DFT results

* InF₃ (011̄2) surface, ligand transfer F* + SiCl4 → Cl* + SiFCl3, which hands Cl to a top In atom (originally bonded to 6 F; already with 1 Cl in place of as many F), 1.17 nm² cell: r²SCAN+rVV10 (remark: not checked against measurements; other bonds change too; the product has a lower form) ΔE_rxn (separated reactants → separated products) 0.01 eV, E_des of the gaseous product 0.95 eV
* the reaction cyclo[CCHCHCHCH]* → CHCHCHCCH* on Co/Si-terminated CoSi2(110): RPBE//rev-vdW-DF2 (remark: not checked against measurements) reaction energy with each species adsorbed separately -0.25 eV
* loss of one H atom from adsorbed HCHO to the Mo(110) surface, leaving HCO* and H*, at a (CH₃)₃CN precoverage of 2.9 per nm², 1.75 nm² cell: r²SCAN+rVV10//rev-vdW-DF2 (remark: not checked against measurements) reaction energy with each species adsorbed separately -0.41 eV
* CH₃C* dissociation into CH₃* and C* on Mo/Si-terminated t-MoSi₂(110): r²SCAN+rVV10//rev-vdW-DF2 (remark: not checked against measurements) reaction energy with each species adsorbed separately 0.83 eV
* the reaction CH2N* → CH2* + N* on Al/Cu-terminated η2-CuAl(001) (axes b < c < a): RPBE//rev-vdW-DF2 (remark: not checked against measurements) reaction energy with each species adsorbed separately 0.25 eV
* silicon (amorphous, hydrogenated, 10 at.% H, cell formula H₁₂Si₁₀₈), reaction Si-H + CH3OH → Si-OCH3 + H2 of one molecule with one Si-H bond, at one 1.49 Å bond picked for a low product, with the attacked Si bonded to 1 H and 3 Si, and the leaving H to 1 Si: r²SCAN on r²SCAN+rVV10 geometries (remark: the same calculation in r2SCAN+rVV10 missed its lab check on reaction energies; a learned potential made the glass; some cells of the glass have a lower form) reaction energy ΔE (from the isolated molecule and bare glass, byproduct released as gas, negative if favorable) -0.52 eV
* splitting of WO₂(C₂H₅)Cl* into co-products WO₂Cl* and C₂H₅* on the (110) face of tungsten: r²SCAN+rVV10//rev-vdW-DF2 (remark: this method puts whole depositions too far uphill) reaction energy with each species adsorbed separately -0.70 eV
* hydroxylated β-Ga₂O₃ (010) with 5.8 on-top OH/nm² and 5.8 bridging OH/nm², reaction O-H* + SiH2Cl2 → O-SiH2Cl* + HCl (first ligand exchange), 1.37 nm² cell: RPBE//r²SCAN+rVV10 (remark: not checked against measurements) overall reaction energy at the most favourable site found (isolated reactants → isolated products) 0.18 eV